First-principles data

Formula, Space group, System, Theory, Result, expt.
Pt4SiP7, R3, -, DFT-r2SCAN, volume per atom 16 Å3/atom, -
AuBe5-type Ni5Zr, -, -, DFT-PBE, volume per atom 13 Å3/atom, -
Cd2Rh3Ge, P-3m1, -, DFT-r2SCAN, volume per atom 15 Å3/atom, -
WOSe2, P4/nbm, -, DFT-HSE06, calculated direct band gap 0.97 eV, -
Pd2YSr, R3, -, DFT (LDA), volume per atom 23 Å3/atom, -
CsCl-type TlBr, -, Se_Br, "the study of a defect (r2SCAN+rVV10, against HSE06's band edges, with one trapped carrier's self-interaction removed)", ΔEf of the defect at midgap under optimal growth conditions for its formation 0.40 eV, -
Na4SnO3, Cc, -, r2SCAN+rVV10, volume per atom 16 Å3/atom, -
AlTl3TeI4, P1, -, r2SCAN+rVV10, magnetic moment per atom 0.0 μB/atom, -
Ba5Si3, I4/mcm, "(112)-oriented surface, a different cut", DFT-PBE, γ_surf 0.5 J m⁻², -
"Si: silicon with 1 Cu, 1 Si and 2 H added, in charge state +1, structure 6ae9c5", -, -, DFT-r2SCAN, E_rel (start = 0) -0.98 eV, -
TaS2Cl2, C2/m, (001)-oriented surface, r2SCAN+rVV10, E_vac − E_VBM (semilocal DFT) 5.40 eV; depth of the conduction band minimum below the vacuum level in semilocal DFT 4.01 eV, -
Fe2U3Si7, Cmmm, -, DFT-r2SCAN, D_calc 8.58 g/cm^3; density of states at the Fermi level 0.69 per eV per atom, "density 8.6 g/cm³ (X-ray density, X-ray diffraction)"
ZrGe2N4, P-3m1, -, DFT-HSE06, calculated band gap 2.3 eV, -
Pd3Au-covered iridium (111) slab strained by +1%, -, -, VASP (RPBE), center of the d band -1.96 eV; minimum exchange energy with the second layer 1.00 eV; OH adsorption energy minus the scaling prediction 0.09 eV; oxygen reduction overpotential 0.627 V, -
BeTe, P6_3mc, -, G0W0 with the Wannier-Mott model (from r2SCAN), lowest zero-momentum exciton energy EX (G0W0/BSE) 4.18 eV, -
CaCu5-type Cu5Eu, -, H_i, DFT-r2SCAN, binding energy of a single interstitial H atom 0.04 eV; relaxation volume of one H interstitial 2.1 Å3; net spin moment change of the simulation cell after inserting one hydrogen atom -0.11 μ_B, -
Pa2Sb, I4/mmm, -, DFT-r2SCAN, D_calc 12.12 g/cm^3; signed distance to the hull of all other phases (positive above) 76 meV per atom; cohesive energy per atom 5.50 eV/atom; density of states at the Fermi level 1.31 per eV per atom, -
Ti4N5, P-1, -, DFT-r2SCAN, D_calc 4.71 g/cm^3; cohesive energy per atom 6.46 eV/atom; density of states at the Fermi level 0.21 per eV per atom, -
Pt7Ni2V, Pm, -, DFT-r2SCAN, ΔEf -0.2 eV/atom, -
anhydrite (CaSO4), Cmcm, -, DD-r2SCANH, offset of the lowest direct gap above the band gap computed with DD-r²SCANH 0.53 eV, -
ReW3SiAs5, Cm, -, DFT-r2SCAN, signed distance to the hull of all other phases (positive above) 22 meV per atom; density of states at the Fermi level 0.28 per eV per atom, -
Sn2VNb4Si, I4/mcm, -, DFT-PBE, D_calc 8.08 g/cm^3; signed distance to the hull of all other phases (positive above) -1 meV per atom; cohesive energy per atom 5.86 eV/atom; density of states at the Fermi level 0.63 per eV per atom, -
Ga4Nb5, P6_3/mcm, (11-21)-oriented surface, DFT-r2SCAN, γ_surf 2.2 J m⁻², -
ZrTiO2, P-6, -, DFT-r2SCAN, ΔEf -2.8 eV/atom, -